Computed values

Crystal, System, Functional, Remark, Result
interstitial H near the interface of ZrO2/SiO2 on Si(001), "0.7 Å into the amorphous SiO2 from interface 1, the upper (001) face of Si against SiO2, bonded to 2 Si at charge +1, bonded to 1 Zr at charge -1", HSE06 hybrid DFT, one site in one model; a metastable level; its rebonding leaves an atom further out short of a bond; its depth differs with its charge; this method missed its lab check, "E(+1/0) − EV, with EV of Si 0.78 eV; thermodynamic transition level (+1/0), energy below the conduction band minimum of Si 0.34 eV; Fermi level above the amorphous SiO₂ VBM at which charge states +1 and 0 have equal formation energy 4.70 eV; energy from the +1/0 transition level up to the amorphous SiO₂ CBM 2.78 eV; Fermi level above the amorphous ZrO₂ VBM at which charge states +1 and 0 have equal formation energy 3.87 eV; energy from the +1/0 transition level up to the amorphous ZrO₂ CBM 1.19 eV"
an O vacancy with added NH near the interface of amorphous HfO2 on amorphous In2O3, 1.3 Å into the amorphous In2O3 from interface 1, HISS, one site in one model; shallow levels aren't counted; the passivant doesn't stay bonded at the defect; the defect moves or rebonds away from this site; includes a wider rearrangement of the stack; a more oxidized form may be more stable; its depth differs with its charge, "q(EF = E_VBM), a-In₂O₃ 6 e"
a Ga vacancy near the interface of SiO2 on GaN(1-100), "1.5 Å into the GaN from interface 2, at a site bonded to 4 N", HSE06 hybrid DFT, one site in one model; the defect moves or rebonds away from this site; this method missed its lab check, "mass-weighted atomic displacement on charge capture or emission, ΔQ (+3/+1) 8.4 amu^½ Å"
CuInP2S6-type monolayer of CuBiP2Se6 at the transition state of uniform polarization reversal, "the polar form is taken with its dipole pointing up, doped by two symmetric gates, carriers at 300 K, atoms held fixed", DFT (PBEsol), not checked against measurements, electronic free energy relative to its polar form with 10×10¹³ holes per cm² -82.93 meV per 10-atom cell; electronic free energy relative to its polar form with 3×10¹³ holes per cm² -6.41 meV per 10-atom cell; electronic free energy relative to its polar form with 1×10¹³ holes per cm² 21.61 meV per 10-atom cell; electronic free energy relative to its polar form with no carriers 36.84 meV per 10-atom cell; electronic free energy relative to its polar form with 1×10¹³ electrons per cm² 39.91 meV per 10-atom cell; electronic free energy relative to its polar form with 3×10¹³ electrons per cm² 39.61 meV per 10-atom cell